Q: What does WC give for LiNbO3-type magnesium titanium trioxide?
A: The mean electron mass is 1.81 m_e.

Task: estimate the DFT-r2SCAN result for LiIrBiAsO6 in R3.
Answer: mean electron mass 1.01 m_e

Q: What does DFT-r2SCAN give for Li2RbPS4 in #121?
A: The mean electron mass is 0.64 m_e.

Task: estimate the HLE16 result for KBSiS4 in #82.
Answer: mean electron mass 1.21 m_e

Q: What does AK13 give for As2SSe2 in C2/m?
A: The mean electron mass is 0.25 m_e.

Q: What does rSCAN give for ZnCd4S4Te in #82?
A: The mean electron mass is 0.14 m_e.

Task: estimate the HLE17 result for LaZrBiO6 in #149.
Answer: mean electron mass 1.17 m_e

Q: What does DFT-r2SCAN give for CdCoSnSe4 in #82 (remark: not the ground state)?
A: The mean electron mass is 0.15 m_e.

Task: estimate the DFT-PBEsol result for Cd5HgS4Te2 in #1 (remark: doubtful: the gap is so narrow that the bands may be inverted).
Answer: mean electron mass 0.05 m_e

Task: estimate the WC result for Ca3SbCl3 in #221.
Answer: mean electron mass 0.41 m_e

Q: What does mBJ give for CdAlAsTe in #160?
A: The mean electron mass is 0.14 m_e.

Q: What does DFT-r2SCAN give for Cd2Zn3Se3Te2 in #160?
A: The mean electron mass is 0.10 m_e.

Q: What does DFT-PBEsol give for BaSnS2 in #11?
A: The mean electron mass is 0.37 m_e.

Q: What does DFT (LDA) give for CsInI2 in #15 (remark: doubtful: it relaxed to a cell whose proportions differ from the given one's by over 8%)?
A: The mean electron mass is 0.46 m_e.

Q: What does SCAN+rVV10 give for FrRbK2OBr2 in I4mm?
A: The mean electron mass is 0.36 m_e.

Task: estimate the DFT-PBEsol result for Rb2NaAgTiS4 in #21.
Answer: mean electron mass 1.29 m_e

Q: What does DFT-r2SCAN give for Mg3Zn4Te7 in R3m?
A: The mean electron mass is 0.15 m_e.

Q: What does DFT-r2SCAN give for C5P4 in #161?
A: The mean electron mass is 2.36 m_e.

Task: estimate the DFT-r2SCAN result for Al6PAs2Sb3 in #156.
Answer: mean electron mass 0.17 m_e

Task: estimate the MS2 result for Ba4SeSH4 in #65.
Answer: mean electron mass 0.52 m_e

Task: estimate the DFT-r2SCAN result for B3N2P in #44.
Answer: mean electron mass 0.33 m_e

Q: What does LAK give for KBC in #194?
A: The mean electron mass is 0.32 m_e.

Q: What does rSCAN give for GeSSe in I212121?
A: The mean electron mass is 0.68 m_e.

Task: estimate the DFT-PBEsol result for Sc7InO12 in #6.
Answer: mean electron mass 1.20 m_e

Q: What does DFT-HSE06 give for Sr3VPO8 in R3m?
A: The mean electron mass is 4.79 m_e.

Q: What does v2-sregTM give for Zn4S2SeTe in #82?
A: The mean electron mass is 0.15 m_e.

Task: estimate the TASK result for HgZn2Se3 in #5.
Answer: mean electron mass 0.16 m_e

Task: estimate the DFT-r2SCAN result for Cs2Y2CaMgSe6 in #38.
Answer: mean electron mass 0.83 m_e

Task: estimate the DFT-PBEsol result for HgZnSTe in #24 (remark: doubtful: the gap is so narrow that the bands may be inverted).
Answer: mean electron mass 0.03 m_e

Q: What does HISS+SOC give for InAl4N2P3 in #160?
A: The mean electron mass is 0.21 m_e.

Task: estimate the DFT-HSE06 result for CaSbAsO6 in #149.
Answer: mean electron mass 0.42 m_e

Q: What does AK13 give for CsBe4P3 in #123?
A: The mean electron mass is 0.33 m_e.